First-principles data

Ag in Fm$\bar{3}$m, cubic, hydrogen interstitial at an edge dislocation with Burgers vector b = 1/2⟨110⟩, Burgers vector 1/2⟨110⟩, line along ⟨112⟩, glide plane (111), one defect per 9.9 Å of line / DFT-PBEsol / distance from H to its nearest atom (at the core): 1.98 Å / Löwdin charge of H (at the core): -0.32 e / distance of its best site from the core's centre: 5.3 Å / excess Voronoi volume of its best site in the clean core: 4.3 %